First-principles data

HfTiO4 (C2), (100) surface, 9.7 Å film by HSEsol → calculated electronic band gap 4.59 eV [experiment: HfTiO4 (orthorhombic, Pbcn): optical gap = 3.42 eV (film, as deposited, indirect allowed transition, XPS Hf:Ti 0.48:0.52, optical absorption)]